DFT results

GaCuC4N4 (P-43m, no. 215)
functional: r²SCAN
static dielectric constant: 3.3

CdBa2TeO6 (R-3, no. 148), under biaxial strain of +1.2% in the (0001) plane
functional: r²SCAN
static dielectric constant: 17.5

HfCu2MgTe4 (I-42m, no. 121), -3% equibiaxial strain in (001), other strain components zero
functional: r²SCAN
remark: doubtful
static dielectric constant: 10.8

NbHfLaO6 (P-31c, no. 163)
functional: r²SCAN
static dielectric constant: 29.2